Simulation summary

| formula | symmetry | system | method | remark | result |
|---|---|---|---|---|---|
| 4H-SiC | P63mc | Ru on Si's site, in its lowest form at each charge | HSE06 hybrid DFT | not checked against measurements | change in formation energy at a hydrostatic volume change of -1.5% (charge 0) 112 meV; change in formation energy at a hydrostatic volume change of +1.5% (charge 0) -107 meV; change in formation energy at -2% biaxial strain in the (001) plane (charge 0) 260 meV; change in formation energy at +2% biaxial strain in the (001) plane (charge 0) -254 meV; change in formation energy at -1% strain under uniaxial stress along [100] in the most favourable orientation (charge 0) 50 meV; change in formation energy at +1% strain under uniaxial stress along [100] in the most favourable orientation (charge 0) -52 meV |
| amorphous Si3N4 with 4.3 NH2 and 4.3 NH per nm² | - | F atom (bonded to W, and to Si of the surface) of intact adsorbed WF6, coverage 0.86 per nm² | HSE06 ΔSCF on r2SCAN+rVV10 geometries | its lab check passed, but had no case like this; one small patch, and a learned potential made the glass; the surface is metastable, as it has a lower form; partly dissociated, with a bond stretched by over 18% | core-level F 1s binding energy (from the vacuum level of the adsorbate-free surface, calibrated to one measured line) 689.21 eV |
| gaseous Co(OH)2 | - | name: dihydroxocobalt | PBE0-D3(BJ)//ωB97X-D3(BJ) | not checked against measurements | vertical ionization energy 9.52 eV; adiabatic ionization energy 9.17 eV; vertical electron affinity 1.02 eV; adiabatic electron affinity 1.25 eV; anion vertical detachment energy 1.47 eV |
| carbon | Fd-3m | ruthenium on a lattice site, charge state 0, 1×10²⁰ defects per cm³ | PBEsol (partly with r2SCAN force constants) + T-matrix and Boltzmann transport | the same calculation in r2SCAN missed its lab check; from a small supercell, whose images affect the defect strongly | lattice thermal conductivity at 300 K (with only the defect's mass change) 548 W/(m K); lattice thermal conductivity at 300 K (with only the defect's force-constant change) 993 W/(m K) |
| LiIrB | Fddd | r2SCAN structure, axes a < b < c | HSE06 hybrid DFT | - | mean Fermi velocity 5.95 ×10⁵ m/s |
| a-SiO₂ with an OH site density of 4.1 sites/nm² | - | diethyl sulfide adsorbed, simulation cell cross-section 1.45 nm² | transition-state theory on ωB97M-V//r2SCAN+rVV10 | not checked against measurements; one patch of a glass that a learned potential made; the slab has a lower form | Arrhenius activation energy of molecular desorption (250 °C) 0.84 eV; log10 of the rate constant of molecular desorption in s⁻¹ (150 °C) 6.0; log10 of the rate constant of molecular desorption in s⁻¹ (250 °C) 7.9; log10 of the rate constant of molecular desorption in s⁻¹ (350 °C) 9.2; log10 of the rate constant of molecular desorption in s⁻¹ (450 °C) 10.1 |
| isolated Mn⁰–Mn⁰ atom pair | - | lowest-lying state found, unrestricted orbitals | scalar-relativistic r2SCAN | - | expectation value of S² (1.1 Å apart) 2.01; expectation value of S² (1.2 Å apart) 2.01; expectation value of S² (1.3 Å apart) 2.01; expectation value of S² (1.4 Å apart) 2.01; expectation value of S² (1.5 Å apart) 2.01; expectation value of S² (1.6 Å apart) 1.34 |
| atomic F adsorbed on Ni/Si-terminated NiSi(111) | - | - | detailed balance with unit sticking on optB88-vdW//rev-vdW-DF2 | the same calculation in rev-vdW-DF2 missed its lab check on binding energies | log10 of the desorption rate constant in s⁻¹ (200 °C) -44.8; log10 of the desorption rate constant in s⁻¹ (300 °C) -34.5; log10 of the desorption rate constant in s⁻¹ (400 °C) -27.2 |
| In-Ga-Zn oxide (amorphous, 1:2:1 metal atomic ratio) | - | O atom (bonded to 1 In and 2 Ga; 3.87 Å from the defect) at interstitial H (charge +1; as a hydroxyl; nearest metals Zn at 2.4 Å, In at 2.6 Å, In at 2.6 Å, Ga at 2.9 Å and Ga at 3.0 Å) | LAK on r2SCAN geometries | such values missed their lab check; a learned potential made the glass | quadrupole coupling C_Q of ¹⁷O 4.93 MHz |
| C* on Al/Ir-terminated IrAl(110) | - | - | rev-vdW-DF2 | this method missed its lab check | formation energy (against CH4(g) and H2(g)) 2.43 eV |
| the aqueous cleavage of the Si-O bond of Si(OSiH3)F2-OSiH3 (a cluster model of SiO2) by HF with HCl | - | 3 further explicit waters, etchant at 1 mol/L, its parts already together, associative path | PBE0-D3(BJ)/SMD//B3LYP-D4 | this method missed its lab check | Gibbs energy of the reactant complex relative to the separated reactants (25 °C) 26.6 kJ/mol; Gibbs energy of the first transition state relative to the separated reactants (Si-F forms and H transfer, 25 °C) 54.7 kJ/mol; Gibbs energy of the first intermediate relative to the separated reactants (adduct, 25 °C) 46.1 kJ/mol; Gibbs energy of the second transition state relative to the separated reactants (H transfer, 25 °C) 46.8 kJ/mol; Gibbs energy of the second intermediate relative to the separated reactants (adduct, 25 °C) 45.0 kJ/mol; Gibbs energy of the third transition state relative to the separated reactants (Si-O breaks, 25 °C) 53.4 kJ/mol |
| single Si adatom on bare C54-TiSi2(001) | - | - | transition-state theory on RPBE with r2SCAN+rVV10's prefactor | the same calculation in r2SCAN+rVV10 missed its lab check on barriers; the thin slab distorts; the surface is metastable, as it has a lower form | rate per path of hopping in the second easiest direction (25 °C) 0.00026 s⁻¹; rate per path of hopping in the second easiest direction (100 °C) 0.50 s⁻¹; rate per path of hopping in the second easiest direction (250 °C) 2800 s⁻¹; rate per path of hopping in the second easiest direction (400 °C) 340000 s⁻¹ |
| Mg₂Ni₃P | R-3m | at the r2SCAN equilibrium geometry | HSE06 hybrid DFT | - | mean Fermi velocity 6.73 ×10⁵ m/s |
| gaseous ScMe2⁻ | - | singlet, anion of: dimethylscandium | r2SCAN-D4//ωB97X-D3(BJ) | - | electronic energy of the triplet relative to the singlet 0.30 eV |
| Ru(0001) (clean surface) | - | Ru atom (in C8H8O2Ru; bonded to 6 C, and to 2 Ru of the surface) of reacted tricarbonyl(1,3-cyclohexadiene)ruthenium (split into C8H8O2Ru (on Ru) and CO (on Ru)), surface coverage 0.99 nm⁻² | r2SCAN+rVV10 | other products may be lower | shortest bond length Ru-C 2.01 Å; longest bond length Ru-C 2.31 Å; shortest bond length Ru-Ru (to the surface) 2.55 Å; longest bond length Ru-Ru (to the surface) 2.60 Å; height above the adsorbate-free surface's top heavy atom 2.1 Å |
| hydroxylated m-ZrO₂(-111) with 4.5 bridging OH/nm² | - | reaction O-H* + Ru(tmm)(CO)3 → O-Ru(CO)3(tmm·H)* (Ru(tmm)(CO)3 = tricarbonyl(trimethylenemethane)ruthenium) at a full inhibitor layer of trimethoxy(propyl)silane (bound by Si(nPr)(OMe)3 + H* → SiC5H13O2* + CH4O; 2.3 per nm²), surface cell area 1.33 nm², p = 10 Pa | transition-state theory on ωB97M-V//r2SCAN+rVV10 | not checked against measurements; from a constrained structure, not a true saddle; the final products' energy is unknown; with estimated vibrations | log10 of the net rate per site in s⁻¹, ignoring competing reactions (150 °C) -39.1; log10 of the net rate per site in s⁻¹, ignoring competing reactions (250 °C) -31.7; log10 of the net rate per site in s⁻¹, ignoring competing reactions (350 °C) -26.7 |